crystal & case & theory & remark & energy of the uncleaved crystal above the bulk monoclinic phase (space group P21/c) [meV per cation] \\
\hline
isolated slab with 5 metal-atom layers built from bulk ferroelectric Pca21 Hf0.5Zr0.5O2 in the (111) orientation & [001] polar axis, alternating Hf/Zr cation planes, OH⁻ adsorption on the positive face and H⁺ adsorption on the negative face, 1 of each per 91 Å² (1×2) cell & r²SCAN+rVV10 & not checked against measurements & 38.7 \\
freestanding (112)-oriented tetragonal HfO2 (P42/nmc) thin film with a thickness of 8 cation layers & Miller indices referred to a 3.6 × 3.6 × 5.2 Å cell, 2 H2O adsorbed per 36 Å² surface cell on each side & PBEsol on r²SCAN+rVV10 geometries & not checked against measurements & 134.8 \\
a free-standing (101) film of 12 cation layers cut from polar orthorhombic (Pca21) ZrO2 & polar axis c, bare, faces named by its polarization as cut & one-shot HSE06 on r²SCAN+rVV10 orbitals and geometries & not checked against measurements & 62.4 \\